Calculated properties

AlN (P63mc) with C on 1.39% of the Al sites (6.7×10²⁰ cm⁻³), periodic array of neutral dopants, at the undoped r2SCAN lattice, site symmetry m, no spin-orbit coupling; LAK on r2SCAN geometries (remark: not checked against measurements; another form is close in energy, and other methods may prefer it); shift on doping of the lowest level into which the valence band edge splits (majority spin): -0.235 eV; spectral weight of the lowest level into which the valence band edge splits (majority spin): 15 %; shift on doping of the second-lowest level into which the valence band edge splits (majority spin): 0.047 eV; spectral weight of the second-lowest level into which the valence band edge splits (majority spin): 80 %
SiGe (space group F-43m) doped with 3.7×10²⁰ cm⁻³ Cd occupying 1.56% of the Ge sublattice, ordered alloy, periodic dopants in charge state q = 0, undoped lattice parameters from r2SCAN, w/o SOC; r2SCAN (remark: not checked against measurements; its carriers are neither clearly free nor bound; the valence band edge is ill-defined); shift on doping of the lowest level into which the valence band edge splits: -0.288 eV; spectral weight of the lowest level into which the valence band edge splits: 37 %; shift on doping of the second-lowest level into which the valence band edge splits: 0.270 eV; spectral weight of the second-lowest level into which the valence band edge splits: 61 %
Zn2SnO4 (P4122) with 25% of the Sn sites occupied by Sb (3.1×10²¹ cm⁻³), without spin-orbit coupling, periodic arrangement of neutral dopant atoms, undoped bulk r2SCAN cell dimensions; TASK on r2SCAN geometries (remark: not checked against measurements); shift on doping of the lowest level into which the valence band edge splits: -0.225 eV; spectral weight of the lowest level into which the valence band edge splits: 20 %; shift on doping of the second-lowest level into which the valence band edge splits: -0.054 eV; spectral weight of the second-lowest level into which the valence band edge splits: 46 %; shift on doping of the third-lowest level into which the valence band edge splits: 0.003 eV; spectral weight of the third-lowest level into which the valence band edge splits: 33 %
Pb-substituted 3C-SiC (F-43m) at a doping level of 3.0×10²¹ atoms/cm³ (6.25% of C lattice positions), without spin-orbit coupling, periodic arrangement of neutral dopant atoms, undoped bulk r2SCAN cell dimensions; HSE06 on r2SCAN geometries (remark: not checked against measurements; the doped cell is a semimetal; the valence band edge is ill-defined); shift on doping of the lowest level into which the valence band edge splits: -0.632 eV; spectral weight of the lowest level into which the valence band edge splits: 61 %; shift on doping of the second-lowest level into which the valence band edge splits: 1.473 eV; spectral weight of the second-lowest level into which the valence band edge splits: 31 %